Calculations on Na$_{8}$La$_{10}$N$_{2}$S$_{17}$ [Cm] with an optimally tuned hybrid (PBE-based) yield a tuned short-range exact-exchange admixture of 13.2 % and a ⟨r²⟩ − ⟨r⟩² of the Wannier function used for tuning of 6.40 Å². With DFT (r2SCAN), we obtain for the (21$\bar{3}$0) surface plane of NiZn$_{3}$ [P6$_{3}$/mmc] (no spin) a vacuum work function of 4.32 eV. Calculations on Cs$_{4}$Na$_{3}$SrSbTe$_{3}$ [C2/m] with HSE06+D3 yield a magnetic moment per atom of 0.00 Bohr magnetons per atom. With DFT (r2SCAN), we obtain for VMo$_{7}$Ge$_{6}$Si$_{10}$ [Pmma] a ρ$_{calc}$ of 7.16 g/cm^3, a signed distance to the hull of all other phases (positive above) of 42 meV/atom, a cohesive energy (E$_{coh}$) of 5.07 eV/atom and an electronic DOS g(E$_{F}$) of 0.16 per eV per atom. Calculations on CrC$_{16}$S$_{7}$F$_{48}$ [P1] with DFT (r2SCAN) yield a clamped-ion permittivity ε$_{∞}$ computed with the r2SCAN functional of 2.15. With DFT (r2SCAN), we obtain for the (11-1) surface of Sc2Co3Al9 [C2/c] (no spin) a vacuum work function of 4.08 eV. Calculations on NiTe (nickel(II) telluride) [P4/nmm] with DFT-PBEsol yield a ρ$_{calc}$ of 7.88 g/cm^3, a signed distance to the hull of all other phases (positive above) of 44 meV/atom and an electronic DOS g(E$_{F}$) of 0.80 per eV per atom. When NiTe (NiAs type, P63/mmc) is measured, the density is 8.5 g/cm³ (X-ray density, X-ray powder diffraction). Calculations on Sr7Bi2S10 [C2] with r²SCAN+rVV10 yield a bulk elastic modulus of 44 GPa. Calculations on SnSc₂NaO₂(0001) surface [P3̄m1] with DFT (r2SCAN) yield a vacuum work function of 3.21 eV. Calculations on YInAl2O6 [Pmn21] with DD-RSH-CAM with spin-orbit coupling yield a calculated band-gap energy of 6.16 eV. Calculations on Ta$_{4}$FeCo$_{3}$Ge$_{4}$ [P$\bar{4}$3m] with DFT (r2SCAN) yield a largest atom-resolved magnetic moment of 1.29 μ_B, a saturation magnetization of 0.06 T, a Fermi-level spin polarization magnitude of 100 % and an energy advantage of parallel spin alignment over the best alternative arrangement of 26 meV per magnetic atom. Calculations on an interstitial He atom in HfGe$_{2}$ (hafnium digermanide) [Cmcm] with DFT (r2SCAN) yield a binding energy E$_{b}$ of one inserted He atom of -2.90 eV, a relaxation volume of one He interstitial of 8.3 Å3 and a change in total magnetic moment of the cell on adding one He atom of 0.00 μ_B. Calculations on Mg$_{3}$Al$_{2}$P$_{4}$ [P$\bar{4}$2m] with DFT (r2SCAN) yield a bulk elastic modulus of 70 GPa. Calculations on Na$_{2}$ScRhSi$_{4}$O$_{12}$ [P2/c] with DFT (r2SCAN) yield a formation enthalpy of -2.75 eV/atom. Calculations on Gd$_{2}$Mo$_{3}$O$_{12}$ (gadolinium molybdate) [P$\bar{4}$2$_{1}$m] with DFT (r2SCAN) (remark: the magnetic order is undecided) yield a largest atom-resolved magnetic moment of 6.86 μ_B, a saturation magnetization of 0.00 T and an energy advantage of parallel spin alignment over the best alternative arrangement of 0.0 meV per magnetic atom. With hybrid DFT (HSE06), we obtain for Cu2MgSiSe3S [Cm] an atomic volume of 21.4 Å3/atom.